crystal, system, method, remark, EA [eV]
Sb2SSeTe, ultrathin sheet, HSE06@PBE, doubtful, 4.80
PbI2 (lead iodide), ultrathin sheet, TPSS, -, 3.87
GeBi2S2Te2, "ultrathin sheet, in-plane uniaxial ε = +1.6%, ⊥ shortest lattice translation", WC, doubtful, 4.74
CdCl2 (cadmium chloride), ultrathin sheet, GGA-PBE, -, 4.23
MoTe4Br, sheet, GGA-PBE, -, 4.03
SnO (tin monoxide), ultrathin sheet, HSE06@PBE, -, 2.11
Bi2ScIn3Sb2Te12, "ultrathin sheet, in-plane εxx = εyy = +3%", GGA-PBE, -, 5.00
GaN (gallium nitride), ultrathin sheet, HSE06@PBE, -, 2.48